First-principles data

- m-Hf0.5Zr0.5O2 (110) slab in vacuum (P21/c, 8 cation layers), Hf/Zr/Hf/Zr plane sequence, 2 O replaced per side per 38 Å² cell, with 2 F for every O removed: r2SCAN+rVV10 (remark: not checked against measurements) eff. coordination no., cation layer 1 from the higher-vacuum-level side 5.6, eff. coordination no., cation layer 2 from the higher-vacuum-level side 6.8, eff. coordination no., cation layer 3 from the higher-vacuum-level side 6.8, eff. coordination no., cation layer 4 from the higher-vacuum-level side 6.7, eff. coordination no., cation layer 5 from the higher-vacuum-level side 6.7, eff. coordination no., cation layer 6 from the higher-vacuum-level side 6.8
- Pca2_1 HfO2 (011) slab in vacuum (12 cation layers), polarization along c, 1 OH⁻ adsorbed on the positive surface and 1 H⁺ on the negative surface per 37 Å² cell: r2SCAN+rVV10 (remark: not checked against measurements) effective coordination number (ECoN) of cation layer 1 from the positive polar face 5.6, effective coordination number (ECoN) of cation layer 2 from the positive polar face 6.5, effective coordination number (ECoN) of cation layer 3 from the positive polar face 6.8, effective coordination number (ECoN) of cation layer 4 from the positive polar face 6.7, effective coordination number (ECoN) of cation layer 5 from the positive polar face 6.8, effective coordination number (ECoN) of cation layer 6 from the positive polar face 6.8
- Pca2_1 ZrO2 (111) slab in vacuum (8 cation layers), polar c axis, coverage of 4 H2O per 46 Å² on each face: r2SCAN+rVV10 (remark: not checked against measurements) effective coordination number (ECoN) of cation layer 1 from the positive polar face 6.4, effective coordination number (ECoN) of cation layer 2 from the positive polar face 6.4, effective coordination number (ECoN) of cation layer 3 from the positive polar face 6.5, effective coordination number (ECoN) of cation layer 4 from the positive polar face 6.5, effective coordination number (ECoN) of cation layer 5 from the positive polar face 6.5, effective coordination number (ECoN) of cation layer 6 from the positive polar face 6.5